DFT results

DD-r²SCAN gives the complex formed by a magnesium-for-hafnium substitution and an yttrium-for-hafnium substitution in ferroelectric orthorhombic HfO₂ (lowest-energy configuration for each charge state) (remark: the pair may not be bound; not checked against measurements) a relaxation volume for q = -3, EF at the VBM of 10.7 Å3, a ΔV_rel (q = -3, EF = EC) of 5.3 Å3, a sensitivity of the defect formation energy to biaxial tensile strain in the (001) plane, charge state -3, electron chemical potential at the VBM of -189 meV/% and a slope of defect formation energy vs. tensile strain, uniaxial stress along [100], charge -3, Fermi level at the valence band edge of 2 meV/%.

HSE06 gives the complex formed by a sulfur-for-carbon substitution and a missing carbon atom in 4H-SiC (P6₃mc) (lowest-energy configuration for each charge state) (remark: not checked against measurements) a relaxation volume for q = +2, EF at the VBM of 7.6 Å3, a ΔV_rel (q = +2, EF = EC) of 8.4 Å3, a sensitivity of the defect formation energy to biaxial tensile strain in the (001) plane, charge state +2, electron chemical potential at the VBM of -163 meV/%, a strain sensitivity of the defect formation energy under [100] uniaxial tensile stress, signed minimum over orientations (q = +2, Fermi level at VBM) of -89 meV/% and a maximum strain derivative of the defect formation energy over orientations, uniaxial tension along [100], charge state +2, Fermi level at the VBM of -16 meV/%.

HSE06 gives the complex formed by a sulfur-for-nitrogen substitution and a silicon-for-aluminum substitution in AlN (lowest-energy configuration for each charge state) (remark: not checked against measurements) a defect relaxation volume for q = 0 of 13.2 Å3, a dE_f/dε for biaxial strain in the (001) plane, tension positive, q = 0 of -207 meV/%, a strain derivative of the defect formation energy for uniaxial stress along [100] (tensile strain positive), charge state 0, minimum over defect orientations of -93 meV/% and a strain derivative of the defect formation energy for uniaxial stress along [100] (tensile strain positive), charge state 0, maximum over defect orientations of -34 meV/%.

HSE06 predicts that the complex formed by a fluorine-for-oxygen substitution and a gallium-for-tin substitution in rutile SnO₂ (lowest-energy configuration for each charge state) (remark: not checked against measurements) has a relaxation volume for q = +1, EF at the VBM of -2.4 Å3 and a ΔV_rel (q = +1, EF = EC) of 6.4 Å3.

r2SCAN predicts that Ir on Ge's site in rutile GeO2 (P42/mnm) (in its lowest form at each charge) (remark: not checked against measurements) has a defect relaxation volume for q = 0 of 4.8 Å3.

HSE06 gives Si on Zr's site next to Si on Zr's site in monoclinic ZrO2 (P21/c) (in its lowest form at each charge) (remark: not checked against measurements) a defect relaxation volume for q = 0 of -7.6 Å3, a dE_f/dε for biaxial strain in the (001) plane, tension positive, q = 0 of 368 meV/% and a formation energy change per unit tensile strain under [100] uniaxial stress, defect charge 0 of 136 meV/%.

DD-r²SCAN gives Y on Al's site next to Zn on Al's site in alpha-Al2O3 (R-3c) (in its lowest form at each charge) (remark: not checked against measurements) a relaxation volume for q = -1, EF at the VBM of 19.2 Å3, a ΔV_rel (q = -1, EF = EC) of 11.1 Å3, a sensitivity of the defect formation energy to biaxial tensile strain in the (001) plane, charge state -1, electron chemical potential at the VBM of -686 meV/%, a strain sensitivity of the defect formation energy under [100] uniaxial tensile stress, signed minimum over orientations (q = -1, Fermi level at VBM) of -263 meV/% and a maximum strain derivative of the defect formation energy over orientations, uniaxial tension along [100], charge state -1, Fermi level at the VBM of -220 meV/%.

HSEsol gives Ca on La's site next to F on O's site in rhombohedral LaAlO3 (R-3c) (in its lowest form at each charge) (remark: rough, as the host's stress is far from linear; depends on the cell's size; not checked against measurements) a relaxation volume for q = +1, EF at the VBM of -1.2 Å3 and a ΔV_rel (q = +1, EF = EC) of -2.9 Å3.

DD-r²SCAN gives the complex formed by a fluorine-for-nitrogen substitution and a magnesium-for-gallium substitution in GaN (lowest-energy configuration for each charge state) (remark: not checked against measurements) a relaxation volume for q = -1, EF at the VBM of 7.0 Å3, a ΔV_rel (q = -1, EF = EC) of 1.0 Å3, a sensitivity of the defect formation energy to biaxial tensile strain in the (001) plane, charge state -1, electron chemical potential at the VBM of -38 meV/%, a strain sensitivity of the defect formation energy under [100] uniaxial tensile stress, signed minimum over orientations (q = -1, Fermi level at VBM) of -56 meV/% and a maximum strain derivative of the defect formation energy over orientations, uniaxial tension along [100], charge state -1, Fermi level at the VBM of 50 meV/%.

HSE06 gives the complex formed by a lanthanum-for-hafnium substitution and an yttrium-for-hafnium substitution in HfZrO₄ (Pc) (atomically ordered alloy, global-minimum geometry for each charge state q) (remark: the pair may not be bound; not checked against measurements) a relaxation volume for q = -2, EF at the VBM of 22.6 Å3, a ΔV_rel (q = -2, EF = EC) of 19.1 Å3, a sensitivity of the defect formation energy to biaxial tensile strain in the (001) plane, charge state -2, electron chemical potential at the VBM of -379 meV/% and a slope of defect formation energy vs. tensile strain, uniaxial stress along [100], charge -2, Fermi level at the valence band edge of -63 meV/%.

r2SCAN predicts that Br trapped at a vacancy of Si in CoSi (P213) (Br next to 7 Co and 6 Si) (remark: rough, from a coarse k-mesh) has a defect relaxation volume of 8.5 Å3.

DD-r²SCAN gives the complex formed by a substitutional beryllium atom and a substitutional sulfur atom in cubic diamond (C) (lowest-energy configuration for each charge state) a defect relaxation volume for q = 0 of 10.2 Å3, a dE_f/dε for biaxial strain in the (001) plane, tension positive, q = 0 of -533 meV/%, a strain derivative of the defect formation energy for uniaxial stress along [110] (tensile strain positive), charge state 0, minimum over defect orientations of -293 meV/% and a strain derivative of the defect formation energy for uniaxial stress along [110] (tensile strain positive), charge state 0, maximum over defect orientations of -235 meV/%.

HSE06 predicts that the complex formed by a carbon-for-oxygen substitution and a zirconium-for-gallium substitution in monoclinic Ga₂O₃ (lowest-energy configuration for each charge state) (remark: not checked against measurements) has a relaxation volume for q = -1, EF at the VBM of 17.7 Å3, a ΔV_rel (q = -1, EF = EC) of 10.3 Å3, a sensitivity of the defect formation energy to biaxial tensile strain in the (001) plane, charge state -1, electron chemical potential at the VBM of -299 meV/% and a slope of defect formation energy vs. tensile strain, uniaxial stress along [100], charge -1, Fermi level at the valence band edge of -75 meV/%.

r2SCAN predicts that Zn on Cu's site next to interstitial H in Cu2O (Pn-3m) (in its lowest form at each charge) (remark: not checked against measurements) has a relaxation volume for q = -1, EF at the VBM of -7.3 Å3 and a ΔV_rel (q = -1, EF = EC) of -10.2 Å3.